Task: estimate the r2SCAN+rVV10 result for orthorhombic SnGd2O4 in Immm, #71.
Answer: volume 14.3 Å³/atom